First-principles data

According to r2SCAN+rVV10, Cs4La3NpS8 (R-3m) has a magnetic polarization J of 0.092 T. At the r²SCAN level, triclinic Th₉PaO₂₀ (P1̄) shows a magnetic polarization J of 0.027 T. According to r²SCAN, LiNpO2(AsO4) (P-1) has a magnetic polarization J of 0.091 T. At the r²SCAN level, orthorhombic Ni₂PdPt (Cmmm) shows a magnetic polarization J of 0.55 T and a spin polarization P at the Fermi energy of -61 %. At the r2SCAN+U level, triclinic Rb₄CuPu₃O₁₂ (P1) shows a magnetic polarization J of 0.11 T. According to r2SCAN+U, orthorhombic chromium orthovanadate (Pmn2₁) has a magnetic polarization J of 0.59 T. According to r²SCAN, orthorhombic VFeCu (Cmcm) has a magnetic polarization J of 0.14 T and a spin polarization P at the Fermi energy of -34 %. At the r²SCAN level, TiCoPtGa (F-43m) shows a magnetic polarization J of 0.42 T and a spin polarization P at the Fermi energy of 92 %. According to r²SCAN, CsRb2AgF5 (Immm) has a magnetic polarization J of 0.063 T and a spin polarization P at the Fermi energy of -100 %. According to r2SCAN+U, Ra2La4CuPtO10 (Cmmm) has a magnetic polarization J of 0.041 T. According to r²SCAN, tetragonal Y₃Co₂In (P4/mmm) has a magnetic polarization J of 0.11 T and a spin polarization P at the Fermi energy of 11 %. According to r2SCAN+rVV10, monoclinic Na₃CeU₂Se₆ (C2/m) has a magnetic polarization J of 0.25 T. At the r²SCAN level, ZrVFe (Amm2) shows a magnetic polarization J of 0.18 T and a spin polarization P at the Fermi energy of 30 %. At the r²SCAN level, orthorhombic Ni₂Pd₃Pt₃ (Immm) shows a magnetic polarization J of 0.41 T and a spin polarization P at the Fermi energy of -45 %. At the r2SCAN+U level, cubic Rb₂NaMoF₆ (Fm3̄m) shows a magnetic polarization J of 0.22 T. According to r2SCAN+U, orthorhombic Zn₃Mn₂O₇ (Cmc2₁) has a magnetic polarization J of 0.61 T. According to r2SCAN+U, orthorhombic ZnCr₂O(PO₄)₂ (Pnma) has a magnetic polarization J of 0.45 T. At the r2SCAN+rVV10 level, monoclinic Rb₃CeAc₂Se₆ (C2/m) shows a magnetic polarization J of 0.028 T. According to r²SCAN, trigonal Ba₃MgPt₂O₉ (P3̄m1) has a magnetic polarization J of 0.12 T and a spin polarization P at the Fermi energy of -99 %. According to r²SCAN, rhombohedral TlMnSe₂ (R3̄m) has a magnetic polarization J of 0.49 T and a spin polarization P at the Fermi energy of 87 %. According to r²SCAN, monoclinic La₆C₂O₂N (C2/m) has a magnetic polarization J of 0.056 T and a spin polarization P at the Fermi energy of 6 %. According to r2SCAN+U+rVV10, trigonal Cs₃LiCr₂Br₉ (P3̄m1) has a magnetic polarization J of 0.18 T. According to r²SCAN, MgTiNiRh (F-43m) has a magnetic polarization J of 0.081 T and a spin polarization P at the Fermi energy of -14 %. According to r²SCAN, monoclinic SrCa₂Mg₂ (P2₁/m) has a magnetic polarization J of 0.005 T and a spin polarization P at the Fermi energy of 14 %.